We ran r2SCAN+rVV10 on rev-vdW-DF2 geometries on an ordered monolayer of the alcohol C8H18O (R-OH → RO* + ½ H2, R = octyl) on bare Ta(110) substrate (5.21 molecules per nm², 2 per cell) (remark: this kind of calculation missed its lab check; such changes were mostly too negative) and found that its change in work function after coating (Δφ) is -2.81 eV.